At the HISS level, a Tc substitutional on Hf in monoclinic hafnium oxide (spin state with total moment 3 μB for defect charge 0 and 2 μB for defect charge -1) (remark: the host also self-traps holes; such values missed their lab check) shows an emission width at 0 K (hole capture at charge -1) of 0.56 eV.